Calculated properties

| compound | symmetry | system | functional | remark | result |
|---|---|---|---|---|---|
| manganese aluminum silicide (Mn3Al9Si) | P63/mmc, #194 | (0001)-oriented surface, Si-terminated, with 3 Al beneath and, on the other side, terminated by 3 Al, with Mn3Al3 beneath | DFT-r2SCAN | - | γ_avg 1.50 J/m2; mean tensile surface stress τ (in-plane average) 0.8 N/m |
| YZr3Ir2 intermetallic | Pmc21, #26 | (010)-oriented surface, Y-terminated, with ZrIr beneath | DFT-r2SCAN | - | mean of the two principal surface stresses (tension positive) 1.7 N/m |
| lanthanum aluminum iodide (La2Al2I) | P63/mmc, #194 | - | r²SCAN+rVV10 | - | density of states at the Fermi level with spin-orbit coupling 0.36 per eV per atom |
| tantalum nitride (TaN) | P-6m2, #187 | interstitial F (F_i) diffusion, WC-type | DFT-r2SCAN | In r2SCAN a form with the displaced host atom further from the guest, or the host further rearranged, lies up to 1.2 eV below the lowest compact form | migration energy along [0 0 1] 3.80 eV; upper bound to the energy barrier for migration in three dimensions 4.88 eV |